r²SCAN run on wolframite-type MoNiO4, Sb replacing Mo, 1 out of 4 (remark: not the ground state) finished: lattice constant a = 4.547 Å, b = 5.628 Å, c-axis length = 4.901 Å, mean dopant–neighbour distance over the 6 closest atoms = 1.998 Å, ΔV_atom/V_atom = -0.342 %
PBEsol run on monoclinic PtSTe (space group P21/m, no. 11) finished: lattice constant a = 5.029 Å, b = 3.828 Å, c-axis length = 6.584 Å, ρ = 9.299 g/cc, mean NN distance = 2.486 Å, interaxial angle β in the conventional cell = 91.87 deg
r²SCAN run on tetragonal Al2RhRu2Nb (space group P4mm, no. 99), Ag replacing Ru (14-fold site), 1 out of 8 finished: lattice constant a = 3.016 Å, c-axis length = 9.415 Å, mean dopant–neighbour distance over the 14 closest atoms = 2.886 Å, ΔV_atom/V_atom = 0.490 %
r²SCAN run on rhombohedral NiSc7Cl12 (space group R-3, no. 148), Ca replacing Sc (next to 6 Cl), 1 out of 14 finished: lattice constant a = 13.23 Å, c-axis length = 9.302 Å, mean dopant–neighbour distance over the 6 closest atoms = 2.705 Å, ΔV_atom/V_atom = 1.917 %
r²SCAN run on trigonal In3Pd2 (space group P-3m1, no. 164), Y replacing Pd, dopant: Y, 16.7% finished: lattice constant a = 4.699 Å, c-axis length = 5.672 Å, mean dopant–neighbour distance over the 11 closest atoms = 3.059 Å, ΔV_atom/V_atom = 8.709 %
r²SCAN run on tetragonal Ti3B2 (space group P4/mbm, no. 127) finished: lattice constant a = 6.035 Å, c-axis length = 3.223 Å
r²SCAN run on RbMg4Bi3 (space group P4/mmm), Cs substituting for Rb, 1 in 4 finished: lattice constant a = 4.816 Å, c-axis length = 11.44 Å, mean dopant–neighbour distance over the 20 closest atoms = 4.417 Å, ΔV_atom/V_atom = 0.810 %
r²SCAN run on monoclinic Sb3Te2Se2 (space group C2/m, no. 12) finished: lattice constant a = 14.15 Å, b = 4.225 Å, c-axis length = 7.422 Å, ρ = 5.849 g/cc, mean NN distance = 2.876 Å, interaxial angle β in the conventional cell = 95.30 deg